{"compound": "Zn3STe2", "space_group": "Cc", "method": "Stillinger-Weber (force field)", "shear modulus (Hill average) [GPa]": 31.97, "Young's modulus (Hill average) [GPa]": 85.14, "highest zone-centre vibration of the computed cell [cm⁻¹]": 426.4, "Poisson's ratio (Hill average)": 0.332, "longitudinal speed of sound in a polycrystal [km/s]": 4.912, "transverse speed of sound in a polycrystal [km/s]": 2.465}
{"compound": "monoclinic Ga2STe2", "space_group": "#8", "method": "PET-OMat-S (machine-learned potential)", "shear modulus (Hill average) [GPa]": 15.50, "Young's modulus (Hill average) [GPa]": 37.28, "Poisson's ratio (Hill average)": 0.202, "longitudinal speed of sound in a polycrystal [km/s]": 2.973, "transverse speed of sound in a polycrystal [km/s]": 1.816, "elastic Debye temperature [K]": 191.8}